Simulation summary

formula & space group & theory & average nearest-neighbor distance around Cu (CN = 13) [Å] & average nearest-neighbor distance around Au (CN = 13) [Å] \\
\hline
Sc2Co3CuAu3 & Cm & r²SCAN & 2.859 & 2.879 \\